Crystal; System; Functional; Remark; Result
amorphous oxide of In and Zn in the atomic ratio 1:2; 84 O atoms, pristine structure from quench run 7; r2SCAN; "such values missed their lab check; a learned potential made the glass"; "avg. ¹⁷O QCC magnitude (C_Q, all sites) 2.47 MHz; mean oxygen-17 quadrupolar coupling magnitude C_Q for the 7 atoms with 3 metal nearest neighbours 4.14 MHz; mean oxygen-17 quadrupolar coupling magnitude C_Q for the 70 atoms with 4 metal nearest neighbours 2.34 MHz; mean oxygen-17 quadrupolar coupling magnitude C_Q for the 7 atoms with 5 metal nearest neighbours 2.10 MHz"
amorphous oxide of Ga and Zn in the atomic ratio 1:5; 78 O atoms, pristine structure from quench run 6; r2SCAN; "such values missed their lab check; a learned potential made the glass"; "avg. ¹⁷O QCC magnitude (C_Q, all sites) 2.86 MHz; mean oxygen-17 quadrupolar coupling magnitude C_Q for the 17 atoms with 3 metal nearest neighbours 4.26 MHz; mean oxygen-17 quadrupolar coupling magnitude C_Q for the 59 atoms with 4 metal nearest neighbours 2.45 MHz"
amorphous In-Ga-Zn oxide (In:Ga:Zn = 1:4:1); 102 O atoms, defect-free, quenched sample 3; HSE06 on r²SCAN geometries; "such values missed their lab check; a learned potential made the glass"; "avg. ¹⁷O QCC magnitude (C_Q, all sites) 4.85 MHz; mean oxygen-17 quadrupolar coupling magnitude C_Q for the 83 atoms with 3 metal nearest neighbours 5.24 MHz; mean oxygen-17 quadrupolar coupling magnitude C_Q for the 19 atoms with 4 metal nearest neighbours 3.19 MHz"
amorphous oxide of In and Ga in the atomic ratio 1:2; non-defective; LAK on r²SCAN geometries; "such values missed their lab check; a learned potential made the glass"; "average magnitude of the ¹⁷O quadrupole coupling constant C_Q (mean of 8 melt-quenched structures) 4.22 MHz; smallest site-averaged ¹⁷O C_Q magnitude among 8 quenched models 4.04 MHz; average magnitude of the ¹⁷O quadrupole coupling constant C_Q, highest of 8 melt-quenched structures 4.50 MHz; 1σ sample-to-sample spread in the mean absolute ¹⁷O quadrupolar coupling constant C_Q across 8 quenched samples 0.15 MHz; gallium-71 mean absolute C_Q (average of 8 quenched samples) 17.1 MHz; gallium-71 mean absolute C_Q (min of 8 quenched samples) 16.0 MHz"
amorphous oxide of In and Zn in the atomic ratio 1:1; 90 O atoms, pristine structure from quench run 5; r2SCAN; "such values missed their lab check; a learned potential made the glass"; "avg. ¹⁷O QCC magnitude (C_Q, all sites) 2.74 MHz; mean oxygen-17 quadrupolar coupling magnitude C_Q for the 16 atoms with 3 metal nearest neighbours 4.16 MHz; mean oxygen-17 quadrupolar coupling magnitude C_Q for the 71 atoms with 4 metal nearest neighbours 2.47 MHz; mean oxygen-17 quadrupolar coupling magnitude C_Q for the 3 atoms with 5 metal nearest neighbours 1.58 MHz"
amorphous mixed oxide of indium, gallium and zinc in the atomic proportions 3:2:1; 102 O atoms, pristine structure from quench run 8; r2SCAN; "such values missed their lab check; a learned potential made the glass"; "avg. ¹⁷O QCC magnitude (C_Q, all sites) 3.71 MHz; mean oxygen-17 quadrupolar coupling magnitude C_Q for the 51 atoms with 3 metal nearest neighbours 4.85 MHz; mean oxygen-17 quadrupolar coupling magnitude C_Q for the 51 atoms with 4 metal nearest neighbours 2.58 MHz"
amorphous mixed oxide of indium, gallium and zinc in the atomic proportions 1:3:2; 96 O atoms, pristine structure from quench run 8; HSE06 on r²SCAN geometries; "such values missed their lab check; a learned potential made the glass"; "avg. ¹⁷O QCC magnitude (C_Q, all sites) 4.27 MHz; mean oxygen-17 quadrupolar coupling magnitude C_Q for the 66 atoms with 3 metal nearest neighbours 4.95 MHz; mean oxygen-17 quadrupolar coupling magnitude C_Q for the 29 atoms with 4 metal nearest neighbours 2.72 MHz"